Simulation summary

compound, space group, case, experimental value, functional, result
Cs4Te3SeS2, Pm, -, -, r2SCAN+rVV10, density 4.67 g/cm³; energy above competing phases 31 meV/atom; cohesive energy 2.93 eV/atom
Pb8Bi, "I4/mmm, No. 139", -, -, r2SCAN, density 10.99 g/cm³; energy above competing phases 12 meV/atom; cohesive energy 2.75 eV/atom; states at Fermi level 0.51 per eV per atom
Ba3SnO, P63/mmc, -, -, r2SCAN, density 5.52 g/cm³; energy above competing phases 14 meV/atom; cohesive energy 4.05 eV/atom
TmY7Ac8O24, P1, -, -, r2SCAN, density 7.68 g/cm³; energy above competing phases 56 meV/atom
Au3Sn4SiP6, I-42m, -, -, r2SCAN+rVV10, density 7.10 g/cm³; cohesive energy 3.74 eV/atom
Lu3HfTe4, "Pm-3m, No. 221", -, -, r2SCAN+rVV10, density 9.58 g/cm³; energy above competing phases 324 meV/atom; cohesive energy 4.81 eV/atom; states at Fermi level 0.55 per eV per atom
LiCuBe4, "F-43m, No. 216", -, -, r2SCAN, density 3.23 g/cm³; cohesive energy 3.51 eV/atom; states at Fermi level 0.162 per eV per atom
Ti12Ir3Si, Fm-3, -, -, PBEsol, density 8.06 g/cm³; energy above competing phases -4 meV/atom; states at Fermi level 1.37 per eV per atom
NdAg3As, P4/nmm, no spin, -, r2SCAN, density 8.14 g/cm³; states at Fermi level 0.244 per eV per atom
La2NdTe3, "P-62m, No. 189", -, -, r2SCAN, density 6.52 g/cm³; energy above competing phases 69 meV/atom; states at Fermi level 0.37 per eV per atom
LiNiAl2, "Fm-3m, No. 225", -, -, r2SCAN, density 4.00 g/cm³; energy above competing phases -15 meV/atom; cohesive energy 3.83 eV/atom; states at Fermi level 0.25 per eV per atom
Rb20Ge5O4, "I222, No. 23", -, -, r2SCAN, density 2.01 g/cm³; energy above competing phases 46 meV/atom; cohesive energy 2.15 eV/atom; states at Fermi level 0.37 per eV per atom
RbBa2AlTe4, "Pnma, No. 62", -, -, r2SCAN+rVV10, density 4.90 g/cm³; energy above competing phases 51 meV/atom; cohesive energy 3.87 eV/atom
BaTaO3, "Pm-3m, No. 221", -, -, r2SCAN, density 8.88 g/cm³; energy above competing phases 40 meV/atom; cohesive energy 6.85 eV/atom; states at Fermi level 0.23 per eV per atom
HfRhBi, "P63mc, No. 186", spin polarisation off, -, r2SCAN+rVV10, density 12.98 g/cm³; cohesive energy 5.51 eV/atom; states at Fermi level 0.068 per eV per atom
LaFe6Pd2TlSb24, "Fd-3, No. 203", -, -, PBEsol, density 8.31 g/cm³; energy above competing phases -16 meV/atom
TiFe5Si4, "R-3m, No. 166", -, -, r2SCAN, density 6.91 g/cm³; energy above competing phases 11 meV/atom; cohesive energy 5.04 eV/atom
PtP2S6, "C2, No. 5", -, -, r2SCAN+rVV10, density 4.01 g/cm³; energy above competing phases 7 meV/atom; cohesive energy 3.80 eV/atom
Sc2O2Te, "P-3m1, No. 164", -, -, r2SCAN, density 5.22 g/cm³; energy above competing phases 111 meV/atom; cohesive energy 6.14 eV/atom
Ta2V3Ge, "P63/mmc, No. 194", -, -, r2SCAN, density 10.90 g/cm³; energy above competing phases 18 meV/atom; cohesive energy 5.92 eV/atom; states at Fermi level 1.14 per eV per atom
InHf2O4N, "Cmcm, No. 63", -, -, r2SCAN, density 8.08 g/cm³; energy above competing phases 102 meV/atom; cohesive energy 6.68 eV/atom
Sc3TeSe, P63mc, -, -, r2SCAN, density 4.76 g/cm³; energy above competing phases 87 meV/atom; cohesive energy 4.57 eV/atom; states at Fermi level 0.66 per eV per atom
NiGe2, "Pnnm, No. 58", -, -, r2SCAN, density 7.37 g/cm³; cohesive energy 4.20 eV/atom; states at Fermi level 0.346 per eV per atom
AgBe2BTe4, I-42m, -, -, r2SCAN, density 5.73 g/cm³; energy above competing phases 109 meV/atom; cohesive energy 3.36 eV/atom
K2InGaS4, "C2/c, No. 15", -, -, r2SCAN, density 3.04 g/cm³; energy above competing phases 2 meV/atom; cohesive energy 3.55 eV/atom
ZnNiO2, "P4/mmm, No. 123", -, -, r2SCAN+U, density 6.87 g/cm³; energy above competing phases 55 meV/atom
Sc9Mo11Ge4Si12, "Pm, No. 6", -, -, r2SCAN, density 6.03 g/cm³; energy above competing phases 47 meV/atom; cohesive energy 5.40 eV/atom; states at Fermi level 0.35 per eV per atom
ThOTe, "P4/nmm, No. 129", spin polarisation off, "ThOTe (PbFCl type, P4/nmm): density 9.72 g/cm³ (X-ray density, X-ray diffraction)", r2SCAN, density 8.52 g/cm³; cohesive energy 6.57 eV/atom
GeSi2P4, I-42m, -, -, r2SCAN, density 3.07 g/cm³; energy above competing phases 50 meV/atom; cohesive energy 3.91 eV/atom
Ti3ZnO, "Cmcm, No. 63", -, -, r2SCAN, density 5.58 g/cm³; energy above competing phases 0 meV/atom; cohesive energy 4.96 eV/atom; states at Fermi level 0.61 per eV per atom
Al2SeO6, "P-31m, No. 162", -, -, r2SCAN, density 4.95 g/cm³; energy above competing phases 228 meV/atom; cohesive energy 4.86 eV/atom
MgTe, "F-43m, No. 216", -, "MgTe (phase not stated): cohesive energy 571 kJ/mol (heats of formation); MgTe (wurtzite, P63mc): density 3.85 g/cm³", r2SCAN, density 3.73 g/cm³; energy above competing phases -525 meV/atom; cohesive energy 3.05 eV/atom